DFT results

a-In-Zn-O (cation ratio In:Zn = 5:1), O atom (bonded to 3 In and 1 Zn; 1.63 Å from the defect) at an O vacancy holding two H (charge 0; as two H on metals; the missing O was bonded to 3 In; nearest metals In at 1.8 Å, In at 2.3 Å, In at 2.4 Å, In at 3.1 Å and In at 3.3 Å) by HSE06 on r²SCAN geometries (remark: such values missed their lab check; a learned potential made the glass) → NQCC C_Q for ¹⁷O -2.48 MHz
gas-phase dissociative ionization e⁻ + VO(OEt)3 → VO(OEt)2 + OEt⁺ (rearranged) + 2 e⁻ by PBE0-D3(BJ)//ωB97X-D3(BJ) (remark: not checked against measurements) → minimum energy thermochemically required for the reaction at 0 K 9.83 eV
intermetallic Al3Hf (I4/mmm, No. 139), unsupported Ø 0.81 nm nanowire with [100] axial orientation, made, D0_22, 12-atom repeat unit (Al9Hf3) by r2SCAN meta-GGA (remark: magnetic here, unlike the bulk, perhaps spuriously; functionals differ widely on its moments; another spin state competes) → Fermi-level DOS per atom 0.515 states/(eV atom)
the reaction TaF5* + H* → TaF4* + HF* on Si-terminated TaSi2(10-12) precovered with 13.8 H per nm², 1.53 nm² cell by rev-vdW-DF2 (remark: the barrier may be too high, as the path starts above the reactants' lowest state; the surface itself rearranges; the layer rearranges into a higher form than its reference, and a lower one may exist; the barrier may be too low, as DFT didn't follow the whole path; DFT didn't follow the whole path) → breaking Ta-F bond distance at the TS 2.17 Å, F-H separation at the saddle point for the nascent bond 1.19 Å, magnitude of the imaginary vibrational wavenumber at the saddle point, slab kept rigid 982 1/cm, total net Bader charge of the adsorbed species in the TS geometry -0.17 e, ZPE(TS) − ZPE(reactant state) -0.11 eV
reaction Ir(acac)3(g) + 9 H2O(g) → Ir(s) + 15 CO(g) + 39/2 H2(g), acac: acetylacetonate by r²SCAN+rVV10//rev-vdW-DF2 (remark: this method missed its lab check, putting depositions too far uphill) → ΔE_elec of reaction 26.74 eV, ΔG at 200 °C with each gas at 1 bar 6.05 eV, ΔG at 300 °C with each gas at 1 bar 2.71 eV, ΔG at 400 °C with each gas at 1 bar -0.67 eV
Si(100)-(2×1) with two F atoms per dimer, one at each end, F atom (bonded to Si of the surface) of reacted hexafluorobutadiene (split into C4F5 (on Si) and F (on Si)), adsorbed at an areal density of 0.85/nm² by HSE06 ΔSCF on r²SCAN+rVV10 geometries (remark: not checked against measurements; other products may be lower) → ΔBE F 1s vs. gaseous C4F6 reference (F bonded to C, r(F–C) 1.35 Å) -1.47 eV
silicon carbide (F-43m, No. 216), Si vacancy at the Si-core 90° Shockley partial, Burgers vector 1/6⟨112⟩, line along ⟨110⟩, glide plane (111), core structure: glide set, with the double-period reconstruction, one defect per 12.3 Å of line by r2SCAN meta-GGA (remark: a neighbour fills the vacancy at the core or in the bulk) → distance of the lowest-energy site from the dislocation core centre, charge state +2 0.9 Å
gallium(III) nitride, Vac(N)-Ge(Ga), charge +1, spin 1/2, about C3v symmetry, nucleus: Ge with 3 N at 1.92 Å, part of the defect and with the most spin by DD-PBE0 on HSE06 geometries → germanium-73 quadrupole coupling constant (QCC) 20.9 MHz, net spin within the atom's Voronoi cell 0.296 electrons
amorphous SiO2 terminated with free OH groups at 1.4 per nm², etch step (*O)2SiF2 + HF(g) + NH3(g) → (*O)SiF3 + *OH + NH3(g) (HF breaking the Si-O back bond, with NH3 as the proton's relay; once the site has reacted with 1 HF), Si site, starting coordination 2 F (1.58, 1.58 Å) + 2 O (1.59, 1.61 Å), rupture of the 1.59 Å bond, lateral cell area 1.45 nm² by r²SCAN+rVV10 (remark: one patch of a glass that a learned potential made; one site of one small amorphous model; other bonds change too; the product has a lower form; the surface is metastable, as it has a lower form) → length of the newly formed Si–F bond in the product 1.57 Å, length of the newly formed O–H bond in the product 0.96 Å
a-InGaZnO (In:Ga:Zn = 2:3:1), In atom (bonded to 6 O; 3.36 Å from the defect) at an O vacancy holding one H (charge -1; as H on metal; the missing O was bonded to 1 In, 1 Ga and 2 Zn; nearest metals Zn at 1.8 Å, Zn at 1.9 Å, Ga at 2.1 Å, In at 2.4 Å and In at 3.4 Å) by r2SCAN meta-GGA (remark: such values missed their lab check, which had only other elements; a learned potential made the glass; metals trap two of the electrons, and in HSE06 such forms are almost never as stable as charge +1) → ¹¹⁵In quadrupolar coupling constant C_Q 173 MHz, quadrupolar asymmetry parameter ηQ 0.71
diffusion of the Co vacancy along the coincidence interface of B20 CoSi(001) with Ti(0001), commensurate 6:15 supercell, rotated 0°, with Ti strained 3.4%/-0.5% by RPBE (remark: the same calculation in r2SCAN missed its lab check; an idealized interface; metastable, as the host can rebuild around the defect; not relaxed in its magnetic state; the interface was relaxed in a higher electronic state) → energy change on moving the defect from bulk CoSi to the boundary (negative if energetically favourable) -0.33 eV
intermetallic Ni2Al3 (P-3m1, No. 164), point defect Re(Al), lowest of the nonequivalent sites, elemental-reference or zero-vacancy-energy bounds for the rich limits, equilibrium with other compounds disregarded by optB86b-vdW on r²SCAN geometries (remark: not checked against measurements) → solution energy of Re under Ni-rich conditions, relative to bulk Re 1.56 eV, solution energy of Re under Al-rich conditions, relative to bulk Re 2.58 eV
β-gallia, Li(Ga)-Cl(O), charge +1, spin 1, on the Ga site with 4 O at a mean 1.84 Å and the O site with 3 Ga at a mean 1.91 Å, about Cs symmetry, nucleus: Ga with 4 O at 1.81 to 1.86 Å, 3.26 Å from the atom with the most spin by HSE06 hybrid DFT → e²qQ/h for ⁶⁹Ga -23.3 MHz, electric field gradient asymmetry parameter 0.36, net spin within the atom's Voronoi cell -0.004 electrons, site-projected net spin of s character (PAW sphere) -0.003 electrons, p-projected spin magnetization within the atom's PAW sphere -0.004 electrons, d-orbital spin population in the atom's PAW sphere 0.002 electrons
otherwise bare Ge(111) (2×2) adatom surface, reaction Br* + H* → HBr(g) (recombinative desorption) at an adatom and the nearest rest atom (Ge-Br and Sn-H), in-plane supercell area 1.66 nm² by r²SCAN+rVV10 (remark: this method missed its lab check on barriers) → forward reaction barrier, Ea,fwd 1.02 eV, barrier for the back reaction of the adsorbed products 0.07 eV, ΔE‡_overall, largest rise from any state to a subsequent one, desorption step included 1.22 eV
ordered AlSb0.5As0.5 (P-4m2, No. 115), point defect F(As), alloy with an ordered atomic arrangement by r²SCAN+rVV10 → net atomic charge of F from Bader analysis, defect charge state +2 -0.97 e, net atomic charge of F from Bader analysis, defect charge state 0 -1.01 e
alpha-AlF3 (01-12), 6-fold coordinated site, reaction Al(CF3COO)2* + F* → Al vacancy + AlF(CF3COO)2(g) at a top Al atom (originally bonded to 6 F), 1.92 nm² slab cell by rev-vdW-DF2//r²SCAN+rVV10 (remark: not checked against measurements; a state may be metastable) → etch product desorption energy 5.68 eV